DFT results

hydrogen interstitial defect in amorphous In-Ga-Zn oxide of metal composition In:Ga:Zn = 1:4:1 (174-atom model no. 5) was studied in r2SCAN + transition-state theory (remark: a learned potential made the glass; not checked against measurements), where its isotope ratio of diffusion coefficients DH/DD at T = 100 °C equals 1.8 and its isotope ratio of diffusion coefficients DH/DD at T = 200 °C equals 1.5. Within r2SCAN + transition-state theory, interstitial H in amorphous In-Ga-Zn oxide (In:Ga:Zn = 2:1:2) (161-atom sample no. 1) (remark: a learned potential made the glass; not checked against measurements) is found to have an isotope ratio of diffusion coefficients DH/DD at T = 100 °C of 2.8 and an isotope ratio of diffusion coefficients DH/DD at T = 200 °C of 2.2.